Simulation summary

GaCl3 on a clean silicon (100) surface, p(2×2) reconstruction with asymmetric (buckled) dimers, adsorbed as the whole molecule, 0.85 per square nanometre
functional: r²SCAN+rVV10
remark: partly dissociated, with a bond stretched by over 18%; at best metastable, as a reacted form is lower in r2SCAN+rVV10
E_def,surf: 1.03 eV
adsorbate distortion energy: 3.09 eV
E_int between the deformed adsorbate and surface: -6.73 eV
ΔEc,nl on adsorption (nonlocal dispersion term): -0.33 eV
change in zero-point energy upon adsorption: 0.01 eV
largest harmonic wavenumber of the adsorbed species: 443 1/cm

Pt(acac)2 on α-Al2O3(0001) bearing 15.3 nm⁻² bridging OH, adsorbed as the whole molecule, 0.73 per square nanometre
functional: r²SCAN+rVV10
E_def,surf: 0.09 eV
adsorbate distortion energy: 0.05 eV
E_int between the deformed adsorbate and surface: -1.75 eV
ΔEc,nl on adsorption (nonlocal dispersion term): -0.91 eV

BMe3 adsorbed on amorphous SiO2 with 4.1 OH per nm², adsorbed as the whole molecule, 0.69 per square nanometre
functional: r²SCAN+rVV10
remark: one small patch, and a learned potential made the glass; the surface is metastable, as it has a lower form
E_def,surf: 0.02 eV
adsorbate distortion energy: 0.02 eV
E_int between the deformed adsorbate and surface: -0.63 eV
ΔEc,nl on adsorption (nonlocal dispersion term): -0.38 eV